Calculated properties

## Ge5 Si3 (space group No. 215)
DFT-PBEsol results
arithmetic mean of the Voigt and Reuss shear moduli: 54.28 GPa
Hill-averaged Young's modulus: 132.3 GPa
elastic stiffness constant C11: 132.3 GPa
elastic stiffness constant C12: 51.60 GPa
elastic stiffness constant C44: 66.20 GPa

## Fe3 Pd1 Pt3 (space group No. 146)
PET-OMat-S (machine-learned potential) results
arithmetic mean of the Voigt and Reuss shear moduli: 59.38 GPa
Hill-averaged Young's modulus: 160.4 GPa
elastic stiffness constant C11: 282.5 GPa
elastic stiffness constant C12: 135.9 GPa
elastic stiffness constant C13: 124.7 GPa
elastic stiffness constant C33: 280.1 GPa

## Al1 Ga2 Lu1 S6 (space group No. 146)
PET-MAD-S 1.6 (machine-learned potential) results
arithmetic mean of the Voigt and Reuss shear moduli: 31.07 GPa
Hill-averaged Young's modulus: 83.32 GPa
elastic stiffness constant C11: 139.7 GPa
elastic stiffness constant C12: 74.37 GPa
elastic stiffness constant C13: 55.69 GPa
elastic stiffness constant C33: 136.8 GPa

## SnSiC2 (space group P63mc)
PET-OMat-S+D3(BJ) (machine-learned potential) results
arithmetic mean of the Voigt and Reuss shear moduli: 122.2 GPa
Hill-averaged Young's modulus: 293.5 GPa
elastic stiffness constant C11: 332.2 GPa
elastic stiffness constant C12: 87.99 GPa
elastic stiffness constant C13: 57.24 GPa
elastic stiffness constant C33: 401.5 GPa

## CdZn3SeTe3 (space group Pmm2)
Stillinger-Weber (force field) results
arithmetic mean of the Voigt and Reuss shear moduli: 23.11 GPa
Hill-averaged Young's modulus: 60.75 GPa
isotropic Poisson ratio (VRH): 0.314
longitudinal wave speed c_L in a polycrystal: 3.877 km/s
transverse elastic wave velocity in the polycrystal: 2.018 km/s
elastic Debye temperature θ_D: 221.0 K

## Ge1 In1 (space group No. 216), at 4 GPa
MACE-MPA-0 (machine-learned potential) results
arithmetic mean of the Voigt and Reuss shear moduli: 6.78 GPa
Hill-averaged Young's modulus: 19.52 GPa
elastic stiffness constant C11: 55.19 GPa
elastic stiffness constant C12: 52.55 GPa
elastic stiffness constant C44: 16.81 GPa

## Al1 As1 Mn2 Sm1 (space group No. 107)
SevenNet-0 (machine-learned potential) results
arithmetic mean of the Voigt and Reuss shear moduli: 25.13 GPa
Hill-averaged Young's modulus: 68.11 GPa
elastic stiffness constant C11: 92.87 GPa
elastic stiffness constant C12: 83.51 GPa
elastic stiffness constant C13: 57.51 GPa
elastic stiffness constant C33: 123.0 GPa

## GaAl3As3P (space group R3m)
PET-MAD-S 1.6+D3(BJ) (machine-learned potential) results
arithmetic mean of the Voigt and Reuss shear moduli: 41.82 GPa
Hill-averaged Young's modulus: 105.2 GPa
elastic stiffness constant C11: 136.9 GPa
elastic stiffness constant C12: 44.62 GPa
elastic stiffness constant C13: 35.66 GPa
elastic stiffness constant C33: 146.3 GPa